Computed values

r2SCAN, for the best-conducting or the mean polarisation run on NaHg (space group Cmmm) finished: Epl of the lowest plasmon mode (best-conducting or average polarization) = 2.18 eV
r2SCAN+rVV10 run on Cs4HfSiP4 (space group C2) finished: ΔHf = -0.7 eV per atom